Computed values

With r²SCAN, we obtain for L21 Rh2MnSn a ΔE for release of Mn(s) of 1.27 eV per Mn atom.